{"formula": "tetragonal Li2EuGeSe4", "sg": "I-42m", "xc": "DFT (r2SCAN)", "magnetization M [μB per atom]": 0.00}
{"formula": "rhombohedral NaCuAs2O6", "sg": "R3", "xc": "DFT (r2SCAN)", "magnetization M [μB per atom]": 0.00}
{"formula": "K4Cd2SnAs4", "sg": "I-42m", "xc": "DFT (r2SCAN)", "magnetization M [μB per atom]": 0.00}
{"formula": "PbCO3", "sg": "P21/m", "xc": "r2SCAN+rVV10", "magnetization M [μB per atom]": 0.00}
{"formula": "monoclinic lithium periodate", "sg": "P21/c", "xc": "DFT (r2SCAN)", "magnetization M [μB per atom]": 0.00}
{"formula": "trigonal Mg2CdAs2", "sg": "P3m1", "xc": "DFT (r2SCAN)", "magnetization M [μB per atom]": 0.00}
{"formula": "monoclinic MnZrV2O8", "sg": "C2/m", "xc": "r2SCAN+U", "magnetization M [μB per atom]": 0.00}
{"formula": "monoclinic CoAs2O4", "sg": "P21", "xc": "r2SCAN+U", "magnetization M [μB per atom]": 0.00}
{"formula": "rhombohedral Ca2ZrTeO6", "sg": "R3", "xc": "DFT (r2SCAN)", "magnetization M [μB per atom]": 0.00}
{"formula": "monoclinic Th3NiAs6", "sg": "P21/m", "xc": "DFT (r2SCAN)", "magnetization M [μB per atom]": 0.00}
{"formula": "tetragonal Cs2BaBr4", "sg": "P-4", "xc": "r2SCAN+rVV10", "magnetization M [μB per atom]": 0.00}
{"formula": "tetragonal CaCr2P2", "sg": "I4/mmm", "xc": "DFT (r2SCAN)", "magnetization M [μB per atom]": 0.00}